formula, system, theory, remark, result
Mg-Ti co-doped wurtzite AlN with 8.33% Mg and 8.33% Ti on the cation sites, "biaxially strained (+2%) (0001) film, single Al₄₀Mg₄Ti₄N₄₈ SQS, coherent polarization reversal through the layered hexagonal phase", HSE06 on r²SCAN+rVV10 geometries, -, calculated electronic band gap (at the transition state) 2.25 eV
layered hexagonal (held flat) GaN with Li on 8.33% of the cation sites and Ti on 16.7% of the cation sites, "stress-free, one quasi-random Ga36Ti8Li4N48 cell", r2SCAN, the same calculation in HSE06 missed its lab check, calculated electronic band gap (counting any defect levels) 1.29 eV
"polar orthorhombic (Pca21) HfO2 with Y on 12.5% of the cation sites and compensating vacancies on 3.12% of the O sites, with the dopants clustered on neighbouring sites", "stress-free, Hf28Y4O62 cell, uniform polarization reversal through the tetragonal structure", HSE06 on r²SCAN+rVV10 geometries, -, calculated electronic band gap (at the transition state) 5.81 eV
wurtzite ZnS with Cd on 33.3% of the cation sites, "stress-free, one quasi-random Zn32Cd16S48 cell", r²SCAN+rVV10, the same calculation in HSE06 missed its lab check, calculated electronic band gap (counting any defect levels) 2.24 eV
polar orthorhombic (Pca21) Hf0.5Zr0.5O2 with Tb on 18.8% of the cation sites and compensating vacancies on 4.69% of the O sites, "stress-free, one quasi-random Hf13Zr13Tb6O61 cell", PBEsol, not checked against measurements; the polar phase is strongly distorted; a more distorted form of the stress-free polar phase is lower; 4f levels left out, calculated electronic band gap (counting any defect levels) 3.75 eV
"Mg-Zr co-doped h-BN-like AlN (16.7% Mg, 16.7% Zr of cation sites), constrained to be planar", "epitaxially strained to the (0001) plane of the wurtzite phase at 0% biaxial strain, single Al₃₂Mg₈Zr₈N₄₈ SQS", r2SCAN, the same calculation in HSE06 missed its lab check, calculated electronic band gap (counting any defect levels) 1.01 eV
Ti-doped polar orthorhombic Hf₀.₅Zr₀.₅O₂ (Pca2₁) with Ti on 12.5% of cation sites, "(111) film, biaxial strain ε = +2%, one quasi-random cation arrangement in a Hf₁₄Zr₁₄Ti₄O₆₄ cell", HSE06 on r²SCAN+rVV10 geometries, not checked against measurements, calculated electronic band gap (counting any defect levels) 4.65 eV
zinc blende GaN with Be on 4.17% of the cation sites and Sn on 4.17% of the cation sites, "stress-free, one quasi-random Ga44Be2Sn2N48 cell", PBEsol, the same calculation in HSE06 missed its lab check, calculated electronic band gap (counting any defect levels) 1.48 eV
polar orthorhombic (Pca21) Hf0.5Zr0.5O2, "(011) film at -1% biaxial strain, one quasi-random Hf16Zr16O64 cell, lowest unconstrained path found for polarization reversal in 32 formula units", HSE06 on r²SCAN+rVV10 geometries, -, calculated electronic band gap (at the transition state) 5.79 eV
tetragonal (P42/nmc) Hf0.5Zr0.5O2 with Sc on 6.25% of the cation sites and P on 6.25% of the cation sites, "stress-free, one quasi-random Hf14Zr14Sc2P2O64 cell", HSE06, "not checked against measurements; the tetragonal cell is distorted, and is tetragonal only on average", calculated electronic band gap (counting any defect levels) 5.85 eV
AbbA-BccB-CaaC-AccA-stacked 4-layer GaS, "stacking written from the bottom layer up, anion sites capitalized", rev-vdW-DF2 with spin-orbit coupling, not checked against measurements, calculated electronic band gap 1.75 eV
non-polar orthorhombic (Pbcn) Hf0.5Zr0.5O2 with Al on 3.12% of the cation sites and H on 1.56% of the anion sites, "stress-free, one quasi-random Zr16Hf15AlO63H cell", r2SCAN, not checked against measurements, calculated electronic band gap (counting any defect levels) 4.82 eV
polar orthorhombic (Pca21) HfO2 with La on 12.5% of the cation sites and compensating vacancies on 3.12% of the O sites, "clamped to the polar phase's (001) plane at +2% biaxial strain, in its own lowest orientation, one quasi-random Hf28La4O62 cell", r²SCAN+rVV10, not checked against measurements, calculated electronic band gap (counting any defect levels) 4.32 eV
wz-ZnS with a cation-site Mg concentration of 41.7%, "unstressed, disorder represented by a single Zn₂₈Mg₂₀S₄₈ quasirandom cell", r2SCAN, the same calculation in HSE06 missed its lab check, calculated electronic band gap (counting any defect levels) 3.24 eV
"Ca-Zr co-doped h-BN-like AlN (8.33% Ca, 8.33% Zr of cation sites), constrained to be planar", "epitaxially strained to the (0001) plane of the wurtzite phase at +3% biaxial strain, single Al₄₀Ca₄Zr₄N₄₈ SQS", PBEsol, the same calculation in HSE06 missed its lab check, calculated electronic band gap (counting any defect levels) 1.56 eV
"ZrO₂:Tm (Pca2₁, 6.25% cation-site substitution, 1.56% of O sites vacant for charge balance)", "no applied stress, Zr₃₀Tm₂O₆₃ quasirandom supercell (one configuration), homogeneous reversal via polar-spacer layer interchange", HSE06 on r²SCAN+rVV10 geometries, 4f levels left out, calculated electronic band gap (at the transition state) 5.17 eV